DFT-r2SCAN predicts that SmIr2Si2 in I4/mmm has a nearest-neighbour bond length d(Ir–Si) of 2.40 Å and a nearest-neighbour bond length d(Sm–Si) of 3.15 Å. r2SCAN+U+rVV10 predicts that Tl₂Cu₃AsF₁₂ in R3̄m has a nearest-neighbour bond length d(As–F) of 1.74 Å, a nearest-neighbour bond length d(Cu–F) of 1.94 Å and a nearest-neighbour bond length d(Tl–F) of 2.65 Å. DFT-r2SCAN gives Ag₂RuLa₄ in C2/m a nearest-neighbour bond length d(La–Ru) of 2.71 Å and an Ag–Ag nearest-neighbor distance of 3.14 Å. DFT-r2SCAN predicts that RuRbCs₂O₄ in C2 has a nearest-neighbour bond length d(Ru–O) of 1.82 Å, a nearest-neighbour bond length d(Rb–O) of 2.75 Å and a nearest-neighbour bond length d(Cs–O) of 2.93 Å. DFT-r2SCAN gives MnFe₂Si in P4/mmm a Fe–Fe nearest-neighbor distance of 2.50 Å and a nearest-neighbour bond length d(Mn–Si) of 2.50 Å. DFT-r2SCAN gives AuCuSb in F4̄3m a nearest-neighbour bond length d(Cu–Au) of 2.66 Å and a nearest-neighbour bond length d(Cu–Sb) of 2.66 Å. r2SCAN+rVV10 gives Tl₂Na₂P₂S₆ in C2/m a nearest-neighbour bond length d(P–S) of 2.02 Å, a nearest-neighbour bond length d(Na–S) of 2.83 Å and a nearest-neighbour bond length d(Tl–S) of 3.15 Å. r2SCAN+rVV10 predicts that Sn₂AcKCl₈ in P1̄ has a nearest-neighbour bond length d(Sn–Cl) of 2.53 Å, a nearest-neighbour bond length d(Ac–Cl) of 2.88 Å and a nearest-neighbour bond length d(K–Cl) of 3.07 Å. DFT-r2SCAN gives Au₆Pd₅Rh in Immm a nearest-neighbour bond length d(Pd–Au) of 2.81 Å and a nearest-neighbour bond length d(Rh–Au) of 2.82 Å. DFT-r2SCAN predicts that Ni₃ZrSi₂ in P6/mmm has a nearest-neighbour bond length d(Ni–Si) of 2.31 Å and a nearest-neighbour bond length d(Zr–Si) of 2.87 Å. r2SCAN+rVV10 gives C4O2SCl4 in C2/c a C–C nearest-neighbor distance of 1.34 Å, a nearest-neighbour bond length d(O–S) of 1.44 Å and a nearest-neighbour bond length d(C–Cl) of 1.68 Å. r2SCAN+rVV10 gives TlRb₂Sb₂ in C2/m a Sb–Sb nearest-neighbor distance of 2.81 Å, a nearest-neighbour bond length d(Tl–Sb) of 3.05 Å, a nearest-neighbour bond length d(Rb–Sb) of 3.67 Å and a nearest-neighbour bond length d(Rb–Tl) of 3.67 Å. r2SCAN+U gives MgCr2O6 in Amm2 a nearest-neighbour bond length d(Cr–O) of 1.55 Å and a nearest-neighbour bond length d(Mg–O) of 1.99 Å. DFT-r2SCAN gives CaTa2Ru3 in P4/mmm a nearest-neighbour bond length d(Ta–Ru) of 2.62 Å and a nearest-neighbour bond length d(Ca–Ru) of 3.08 Å. DFT-r2SCAN gives Sn₂Nb₃ScC₂ in P3m1 a nearest-neighbour bond length d(Nb–C) of 2.20 Å, a nearest-neighbour bond length d(Sc–C) of 2.27 Å and a nearest-neighbour bond length d(Nb–Sn) of 2.98 Å. r2SCAN+rVV10 gives C17H15CuNO4 in P-1 a nearest-neighbour bond length d(H–C) of 1.08 Å, a nearest-neighbour bond length d(C–O) of 1.26 Å, a nearest-neighbour bond length d(N–C) of 1.30 Å, a C–C nearest-neighbor distance of 1.37 Å and a nearest-neighbour bond length d(Cu–O) of 1.97 Å.